Calculated properties

Calculations on the (110) facet of BaSiF6 (barium fluosilicate) (Fm-3m, #225) (12.1 Å slab) with DFT (r2SCAN) yield an electron affinity of 1.8 eV.

With EAM (force field), we obtain for the (100) facet of Pt4Cu3Al intermetallic (C2/m, #12) (9.9 Å slab) a surface energy of 2.3 J/m2.

With mBEEF, we obtain for a Pb_Al center (site 4 of 4) in ScHf2Al9 intermetallic (P4/mmm, #123) (1 in every 36 substituted) a density of states within about 0.4 eV of the Fermi level of 0.374 states/eV per atom.

With DFT (PBEsol), we obtain for an Y_Ba center (8-fold site) in Ba2Sc2O5 (barium scandium oxide) (P4/mmm, #123) (1 in every 8 substituted) (remark: doubtful) a net spin moment of the cell of 0.185 μB and a largest spin moment on one atom of 0.005 μB.

Calculations on a neutral v_Cd center (next to 2 S and 2 Se) in Cd2Zn4S3Se3 (Pmm2, #25) (24-atom supercell, elemental reference states) with MACE-MPA-0+D3(BJ) (machine-learned potential) yield a formation energy of 2.9 eV.

Calculations on a 2D slab of W3MoS8 (tungsten molybdenum sulfide) (Pm, #6) (1-layer) with r²SCAN+D3(BJ) yield an ionization energy of 6.0 eV.

Calculations on a C_O center (site 1 of 4) in orthorhombic lanthanum orthotantalate (6.25% C doping) with hybrid DFT (HSE06) yield a lattice constant a of 4.010 Å, a lattice constant b of 14.79 Å, a lattice constant c of 5.613 Å, a mean distance from the doped site to its 2 nearest neighbours of 2.130 Å and a change in volume per atom of 1.326 %.

Calculations on the (100) facet of Sr3Cu2Ga7 intermetallic (C2/m, #12) (9.1 Å slab) with DFT (PBEsol) yield a density of states within about 0.2 eV of the Fermi level of 0.454 states/eV per atom.

Calculations on Bi substituting for Ir in post-perovskite CaIrO3 (1 in 6) with DFT (PBEsol) yield a density of states within about 0.4 eV of the Fermi level of 0.456 states/eV per atom.

With MS1, we obtain for the (001) facet of NbPtAu intermetallic (Cmcm, #63) (9.2 Å slab) (remark: doubtful: it includes the strain energy of another functional's geometry) a surface energy of 2.1 J/m2.

With DFT-LDA, we obtain for the (110) facet of CaNiIn4 intermetallic (Cmcm, #63) (4.2 Å slab) a calculated band gap of 0.0 eV.

Calculations on the (11-20) facet of Cd2Zn3S2Te3 (R3m, #160) (4.2 Å slab) with hybrid DFT (HSE06) yield a calculated band gap of 3.1 eV.

With TASK, we obtain for the (100) facet of RhAsP (P21, #4) (16.2 Å slab) an ionization energy of 5.1 eV.

Calculations on WMo2S6 (tungsten molybdenum sulfide) (Cm, #8) with mBEEF yield a calculated smallest direct gap of 1.030 eV.

Calculations on SrCaRuCuO6 (R3, #146) with DFT (r2SCAN) yield a net magnetic moment of 0.4 μB/atom.

Calculations on the (110) surface of RuRh4Al5 (P4/mmm) (6.3 Å film) with optB88-vdW yield a work function of 5.0 eV.